Calculated properties

Formula, System, Functional, Remark, Result
amorphous In-Ga-Zn oxide (In:Ga:Zn = 1:1:4), "O atom (bonded to 1 In, 1 Ga and 2 Zn; 3.96 Å from the defect) at interstitial H (charge +1; as a hydroxyl; nearest metals Zn at 2.5 Å, Zn at 2.5 Å, In at 2.6 Å, Zn at 2.7 Å and In at 2.7 Å)", r2SCAN, "not checked against measurements; a learned potential made the glass; includes a lasting rearrangement of the glass; without the cell's charged background, about 0.2 eV higher per unit of positive charge; with the core hole its sign may differ", initial-state ΔBE(O 1s) vs. the O mean in the defect-free film -0.05 eV; initial-state ΔBE(O 1s) vs. the same atom without the defect -0.02 eV
low-density amorphous InGaZnO4 (5.53 g/cm³), "O atom (bonded to 1 In, 1 Ga and 2 Zn; 3.28 Å from the defect) at an O vacancy holding one H (charge -1; as H on metal; the missing O was bonded to 2 In and 1 Zn; nearest metals Zn at 1.7 Å, In at 1.7 Å, In at 2.3 Å, Zn at 3.2 Å and In at 3.3 Å)", r2SCAN, "not checked against measurements; a learned potential made the glass; metals trap two of the electrons, and in HSE06 such forms are almost never as stable as charge +1; without the cell's charged background, about 0.2 eV higher per unit of positive charge; with the core hole its sign may differ", initial-state ΔBE(O 1s) vs. the O mean in the defect-free film 0.45 eV; initial-state ΔBE(O 1s) vs. the same atom without the defect -0.24 eV
amorphous In-Ga-Zn oxide (In:Ga:Zn = 2:3:1), "O atom (of a hydroxyl; neighbours Ga at 2.01 Å (which has 5 O), Ga at 2.10 Å (5 O), Ga at 2.17 Å (5 O); H at 0.969 Å; 0.97 Å from the defect) at an O vacancy holding two H (charge +2; as one H on metal and a hydroxyl; the missing O was bonded to 1 In and 2 Ga; nearest metals Ga at 2.0 Å, In at 2.0 Å, Ga at 2.5 Å, Zn at 3.5 Å and Ga at 3.5 Å)", r2SCAN, "not checked against measurements; a learned potential made the glass; without the cell's charged background, about 0.2 eV higher per unit of positive charge; with the core hole its sign may differ", initial-state ΔBE(O 1s) vs. the O mean in the defect-free film 0.57 eV; initial-state ΔBE(O 1s) vs. the same atom without the defect 1.41 eV
amorphous indium zinc oxide with an atomic In:Zn ratio of 1:2, "O atom (bonded to 1 In and 3 Zn; 3.96 Å from the defect) at interstitial H (charge +1; as a hydroxyl; nearest metals Zn at 2.3 Å, Zn at 2.4 Å, In at 2.4 Å, Zn at 2.4 Å and In at 2.8 Å)", r2SCAN, "not checked against measurements; a learned potential made the glass; without the cell's charged background, about 0.2 eV higher per unit of positive charge; with the core hole its sign may differ", initial-state ΔBE(O 1s) vs. the O mean in the defect-free film 0.42 eV; initial-state ΔBE(O 1s) vs. the same atom without the defect 0.09 eV
amorphous In-Ga-Zn oxide (In:Ga:Zn = 1:1:2), "O atom (bonded to 2 Ga and 1 Zn; 3.56 Å from the defect) at interstitial H (charge -1; as a hydroxyl; nearest metals Zn at 2.4 Å, Ga at 2.6 Å, Ga at 2.7 Å, Zn at 3.0 Å and Ga at 3.0 Å)", r2SCAN, "not checked against measurements; a learned potential made the glass; metals trap two of the electrons, and in HSE06 such forms are almost never as stable as charge +1; without the cell's charged background, about 0.2 eV higher per unit of positive charge; with the core hole its sign may differ", initial-state ΔBE(O 1s) vs. the O mean in the defect-free film 0.10 eV; initial-state ΔBE(O 1s) vs. the same atom without the defect 0.18 eV
amorphous In-Ga-Zn-O (In:Ga:Zn = 2:2:1), "O atom (bonded to 2 In and 1 Ga; 2.56 Å from the defect) at interstitial H (charge -1; as H on metal; nearest metals In at 1.8 Å, Ga at 1.9 Å, Zn at 3.3 Å, In at 3.4 Å and In at 3.4 Å)", r2SCAN, "not checked against measurements; a learned potential made the glass; usually not the lowest form at this charge; includes a lasting rearrangement of the glass; without the cell's charged background, about 0.2 eV higher per unit of positive charge; with the core hole its sign may differ", initial-state ΔBE(O 1s) vs. the O mean in the defect-free film -0.33 eV; initial-state ΔBE(O 1s) vs. the same atom without the defect -0.18 eV
amorphous In-Ga-Zn-O (In:Ga:Zn = 2:1:1), "O atom (bonded to 2 In and 2 Ga; 3.88 Å from the defect) at interstitial H (charge -1; as a hydroxyl; nearest metals In at 2.8 Å, In at 2.8 Å, In at 2.9 Å, In at 3.0 Å and In at 3.1 Å)", r2SCAN, "not checked against measurements; a learned potential made the glass; it may ionize in a larger cell; metals trap two of the electrons, and in HSE06 such forms are almost never as stable as charge +1; includes a lasting rearrangement of the glass; without the cell's charged background, about 0.2 eV higher per unit of positive charge; with the core hole its sign may differ", initial-state ΔBE(O 1s) vs. the O mean in the defect-free film 0.07 eV; initial-state ΔBE(O 1s) vs. the same atom without the defect 0.18 eV
amorphous indium zinc oxide with an atomic In:Zn ratio of 1:1, "O atom (bonded to 3 In and 1 Zn; 3.79 Å from the defect) at an O vacancy (charge 0; the missing O was bonded to 1 In and 3 Zn; nearest metals Zn at 1.4 Å, Zn at 1.8 Å, Zn at 1.9 Å, In at 2.3 Å and Zn at 3.0 Å)", r2SCAN, not checked against measurements; a learned potential made the glass; with the core hole its sign may differ, initial-state ΔBE(O 1s) vs. the O mean in the defect-free film -0.50 eV; initial-state ΔBE(O 1s) vs. the same atom without the defect -0.04 eV
amorphous In-Ga-Zn oxide (In:Ga:Zn = 2:1:2), "O atom (of a hydroxyl; neighbours In at 2.21 Å (which has 6 O), In at 2.32 Å (6 O), In at 2.34 Å (5 O); H at 0.993 Å; 0.99 Å from the defect) at interstitial H (charge +1; as a hydroxyl; nearest metals In at 2.5 Å, Ga at 2.7 Å, In at 2.7 Å, In at 2.9 Å and Ga at 2.9 Å)", r2SCAN, "not checked against measurements; a learned potential made the glass; without the cell's charged background, about 0.2 eV higher per unit of positive charge; with the core hole its sign may differ", initial-state ΔBE(O 1s) vs. the O mean in the defect-free film 1.00 eV; initial-state ΔBE(O 1s) vs. the same atom without the defect 0.93 eV
amorphous gallium zinc oxide with an atomic Ga:Zn ratio of 1:5, "O atom (bonded to 1 Ga and 2 Zn; 3.91 Å from the defect) at interstitial H (charge -1; as a hydroxyl; nearest metals Zn at 2.3 Å, Zn at 2.4 Å, Ga at 2.5 Å, Zn at 2.5 Å and Zn at 2.6 Å)", r2SCAN, "not checked against measurements; a learned potential made the glass; it may ionize in a larger cell; metals trap two of the electrons, and in HSE06 such forms are almost never as stable as charge +1; includes a lasting rearrangement of the glass; without the cell's charged background, about 0.2 eV higher per unit of positive charge; with the core hole its sign may differ", initial-state ΔBE(O 1s) vs. the O mean in the defect-free film -0.23 eV; initial-state ΔBE(O 1s) vs. the same atom without the defect -0.02 eV
amorphous In-Ga-Zn-O (In:Ga:Zn = 4:1:1), "O atom (bonded to 1 In and 2 Zn; 3.85 Å from the defect) at an O vacancy (charge +2; the missing O was bonded to 2 In and 2 Zn; nearest metals In at 2.0 Å, Zn at 2.4 Å, In at 2.7 Å, Zn at 2.8 Å and In at 3.4 Å)", r2SCAN, "not checked against measurements; a learned potential made the glass; includes a lasting rearrangement of the glass; without the cell's charged background, about 0.2 eV higher per unit of positive charge; with the core hole its sign may differ", initial-state ΔBE(O 1s) vs. the O mean in the defect-free film 0.09 eV; initial-state ΔBE(O 1s) vs. the same atom without the defect 0.09 eV
amorphous In-Ga-Zn-O (In:Ga:Zn = 1:3:2), "O atom (neighbours Ga at 1.83 Å (which has 4 O), Zn at 1.95 Å (4 O), Zn at 1.95 Å (4 O)), quenched structure 5, no defects", r2SCAN, not checked against measurements; a learned potential made the glass, initial-state ΔBE(O 1s) vs. the O mean in the defect-free film -0.38 eV
amorphous Ga-Zn oxide (Ga:Zn = 2:1), "O atom (bonded to 3 Ga; 3.91 Å from the defect) at interstitial H (charge +1; as a hydroxyl; nearest metals Ga at 2.2 Å, Ga at 2.3 Å, Ga at 2.6 Å, Ga at 2.8 Å and Ga at 3.4 Å)", r2SCAN, "not checked against measurements; a learned potential made the glass; without the cell's charged background, about 0.2 eV higher per unit of positive charge; with the core hole its sign may differ", initial-state ΔBE(O 1s) vs. the O mean in the defect-free film 0.64 eV; initial-state ΔBE(O 1s) vs. the same atom without the defect 0.01 eV
amorphous indium gallium oxide with an atomic In:Ga ratio of 1:1, "O atom (bonded to 3 In; 3.37 Å from the defect) at an O vacancy holding two H (charge +2; as one H on metal and a hydroxyl; the missing O was bonded to 2 In and 1 Ga; nearest metals Ga at 1.9 Å, In at 2.3 Å, In at 2.3 Å, Ga at 3.6 Å and In at 3.7 Å)", r2SCAN, "not checked against measurements; a learned potential made the glass; without the cell's charged background, about 0.2 eV higher per unit of positive charge; with the core hole its sign may differ", initial-state ΔBE(O 1s) vs. the O mean in the defect-free film 0.31 eV; initial-state ΔBE(O 1s) vs. the same atom without the defect 0.28 eV
amorphous In-Ga-Zn-O (In:Ga:Zn = 4:2:3), "O atom (bonded to 2 In and 1 Zn; 2.94 Å from the defect) at interstitial H (charge -1; as a hydroxyl; nearest metals In at 2.4 Å, In at 2.5 Å, Ga at 2.9 Å, Ga at 2.9 Å and In at 3.1 Å)", r2SCAN, "not checked against measurements; a learned potential made the glass; it may ionize in a larger cell; metals trap two of the electrons, and in HSE06 such forms are almost never as stable as charge +1; includes a lasting rearrangement of the glass; without the cell's charged background, about 0.2 eV higher per unit of positive charge; with the core hole its sign may differ", initial-state ΔBE(O 1s) vs. the O mean in the defect-free film -0.39 eV; initial-state ΔBE(O 1s) vs. the same atom without the defect 0.03 eV
amorphous In-Ga oxide (In:Ga = 3:1), "O atom (bonded to 3 In; 2.79 Å from the defect) at an O vacancy holding two H (charge +2; as one H on metal and a hydroxyl; the missing O was bonded to 2 In and 2 Ga; nearest metals Ga at 2.0 Å, In at 2.2 Å, Ga at 2.2 Å, In at 2.7 Å and Ga at 3.4 Å)", r2SCAN, "not checked against measurements; a learned potential made the glass; without the cell's charged background, about 0.2 eV higher per unit of positive charge; with the core hole its sign may differ", initial-state ΔBE(O 1s) vs. the O mean in the defect-free film -0.31 eV; initial-state ΔBE(O 1s) vs. the same atom without the defect 0.11 eV
amorphous form of Ga2O3, "O atom (bonded to 3 Ga; 3.00 Å from the defect) at interstitial H (charge +1; as a hydroxyl; nearest metals Ga at 2.3 Å, Ga at 2.4 Å, Ga at 2.4 Å, Ga at 2.8 Å and Ga at 3.0 Å)", r2SCAN, "not checked against measurements; a learned potential made the glass; without the cell's charged background, about 0.2 eV higher per unit of positive charge; with the core hole its sign may differ", initial-state ΔBE(O 1s) vs. the O mean in the defect-free film 0.17 eV; initial-state ΔBE(O 1s) vs. the same atom without the defect 0.14 eV
amorphous In-Ga-Zn-O (In:Ga:Zn = 5:1:6), "O atom (bonded to 1 In and 3 Zn; 3.36 Å from the defect) at an O vacancy (charge 0; the missing O was bonded to 2 In, 1 Ga and 1 Zn; nearest metals Ga at 1.6 Å, In at 1.8 Å, Zn at 2.3 Å, In at 2.7 Å and In at 3.5 Å)", r2SCAN, not checked against measurements; a learned potential made the glass; with the core hole its sign may differ, initial-state ΔBE(O 1s) vs. the O mean in the defect-free film -0.44 eV; initial-state ΔBE(O 1s) vs. the same atom without the defect 0.19 eV
amorphous In-Ga-Zn oxide (In:Ga:Zn = 3:1:2), "O atom (bonded to 1 In, 1 Ga and 1 Zn; 3.55 Å from the defect) at interstitial H (charge -1; as a hydroxyl; nearest metals Zn at 2.2 Å, In at 2.5 Å, In at 2.7 Å, Ga at 3.3 Å and Ga at 3.3 Å)", r2SCAN, "not checked against measurements; a learned potential made the glass; the structure isn't a minimum in HSE06; it may ionize in a larger cell; metals trap two of the electrons, and in HSE06 such forms are almost never as stable as charge +1; includes a lasting rearrangement of the glass; without the cell's charged background, about 0.2 eV higher per unit of positive charge; with the core hole its sign may differ", initial-state ΔBE(O 1s) vs. the O mean in the defect-free film 0.53 eV; initial-state ΔBE(O 1s) vs. the same atom without the defect 0.62 eV
amorphous In-Zn oxide (In:Zn = 5:1), "O atom (bonded to 3 In and 1 Zn; to 4 In and 1 Zn without the defect; 3.34 Å from the defect) at an O vacancy (charge +2; the missing O was bonded to 4 In; nearest metals In at 2.1 Å, In at 2.2 Å, In at 2.4 Å, In at 2.8 Å and In at 3.6 Å)", r2SCAN, "not checked against measurements; a learned potential made the glass; without the cell's charged background, about 0.2 eV higher per unit of positive charge; with the core hole its sign may differ", initial-state ΔBE(O 1s) vs. the O mean in the defect-free film 0.04 eV; initial-state ΔBE(O 1s) vs. the same atom without the defect 0.21 eV